SnPb2MgTe2S2 [P2/m] was studied in TM (remark: doubtful: the cell and its end members may not have kept one structure), where its enthalpy of mixing ΔH_mix from the P2/m end members MgPb2SnTe4 and MgPb2SnS4 equals 86.92 meV/atom.

InSb3STe2Se3 [Cm] was studied in PET-OMAD-S+D3(BJ) (machine-learned potential), where its atomic volume equals 25.5 Å³ per atom.